- Ti$_{2}$AlC MAX phase in No. 194: PET-MAD-S 1.6 (machine-learned potential) cell volume per atom 13.9 A^3/atom
- NaLiBi$_{2}$O$_{6}$ in No. 146: PBEsol+D3(BJ) E$_{form}$ -1.29 eV per atom
- GeBi$_{4}$Te$_{7}$ in No. 164, at 2 GPa: GFN1-xTB (tight binding) cell volume per atom 28.2 A^3/atom
- ThSbSe in No. 129: GGA-PBEsol cell volume per atom 25.8 A^3/atom
- GaP (gallium phosphide) in No. 166: MS2 E$_{form}$ -0.28 eV per atom [experiment: GaP (F-43m): formation enthalpy -101 kJ/mol]
- BP in P-6m2, -1% biaxial strain in the (0001) plane: LDA E$_{strain}$ 5.649 meV atom⁻¹, average of the two in-plane principal stresses (tension taken as positive) -5.820 GPa
- Ti$_{5}$SnN$_{6}$ in No. 12: PET-MAD-S 1.6 (machine-learned potential) incompressibility 255 GPa
- TaP (tantalum phosphide) in No. 109, -1.5% uniaxial strain along [100]: PET-OMAD-S (machine-learned potential) frequency of the lowest Γ-point optical mode (negative values denote imaginary frequencies) 134.2 cm-1
- Sc$_{6}$AlN$_{7}$ in No. 166: PET-OMAD-S+D3(BJ) (machine-learned potential) frequency of the lowest Γ-point optical mode (negative values denote imaginary frequencies) 101.7 cm-1
- Zr$_{10}$Al$_{3}$Sb$_{3}$ in No. 189, +1.2% biaxial strain in the (0001) plane: SevenNet-l3i5 (machine-learned potential) cell volume per atom 22.1 A^3/atom
- cubic calcium fluoride: GW (G0W0@LDA) theoretical E$_{g}$ 10.75 eV [experiment: band gap 12.5 eV]
- Ta$_{2}$CoCuSn$_{2}$ in No. 156: GGA-PBE theoretical E$_{g}$ 0.00 eV
- Zr$_{2}$NbN$_{3}$ in No. 164: GGA-PBEsol cell volume per atom 11.3 A^3/atom
- NiRu in R-3m: LDA cell volume per atom 11.8 A^3/atom
- GeS (germanium monosulfide) in No. 63, on the lattice of SnS: rev-vdW-DF2 mean nearest-neighbour (NN) spacing 2.352 Å, mean bond length between the Ge site and its 5 nearest neighbours 2.786 Å
- Zn$_{3}$CdTe$_{4}$ in No. 186: GGA-PBEsol electron effective mass m* 0.08 m0